Computed values

1. monoclinic Sr6NiRu2O12 [C2/m], 600 K: r2SCAN+U κL along a 1.9 W/(m·K), phonon thermal conductivity along b 2.1 W/(m·K), c-axis phonon thermal conductivity kph 1.9 W/(m·K)
2. tetragonal Ca2MgBiN [P4/mmm], 600 K: DFT (r2SCAN) (remark: metallic, and in good metals electrons carry most of the heat; the lattice part leaves out scattering by electrons, so may be too high) lattice thermal conductivity (kL) 2.4 W/(m·K), lattice thermal conductivity κ_pure of isotopically pure material 2.4 W/(m·K), lattice contribution to the thermal conductivity with 100 nm grains 2.0 W/(m·K), lattice thermal diffusivity αL 1.3 mm²/s, constant-volume volumetric heat capacity ρc_v 1.90 MJ/(m³ K), anharmonic phonon line width in % of frequency (heat-capacity-weighted average) 5.4
3. MnIrS3 [R-3], at 300 K: DFT (r2SCAN) (remark: metallic, and in good metals electrons carry most of the heat; the lattice part leaves out scattering by electrons, so may be too high) κL along a 7.9 W/(m·K), phonon thermal conductivity along b 7.9 W/(m·K), c-axis phonon thermal conductivity kph 4.7 W/(m·K)
4. hexagonal In2TeSe [P-6m2], 300 K: r2SCAN+rVV10 κL along a 7.7 W/(m·K), phonon thermal conductivity along b 7.7 W/(m·K), c-axis phonon thermal conductivity kph 0.67 W/(m·K)
5. tetragonal SrMg2V2O8 [I4_1cd], 300 K: DFT (r2SCAN) κL along a 1.5 W/(m·K), phonon thermal conductivity along b 1.5 W/(m·K), c-axis phonon thermal conductivity kph 2.3 W/(m·K)
6. patronite VS4 [C2/c], 600 K: r2SCAN+rVV10 κL along a 6.5 W/(m·K), phonon thermal conductivity along b 0.58 W/(m·K), c-axis phonon thermal conductivity kph 0.91 W/(m·K)
7. Ca2VO4Cl [Pbcm], at 300 K: DFT (r2SCAN) lattice thermal conductivity (kL) 2.1 W/(m·K), lattice thermal conductivity κ_pure of isotopically pure material 2.1 W/(m·K), lattice contribution to the thermal conductivity with 100 nm grains 1.9 W/(m·K), lattice thermal diffusivity αL 0.98 mm²/s, constant-volume volumetric heat capacity ρc_v 2.12 MJ/(m³ K), anharmonic phonon line width in % of frequency (heat-capacity-weighted average) 3.2
8. β-Tm2Si2O7, 300 K: DFT (r2SCAN) κL along a 11 W/(m·K), phonon thermal conductivity along b 6.8 W/(m·K), c-axis phonon thermal conductivity kph 9.1 W/(m·K)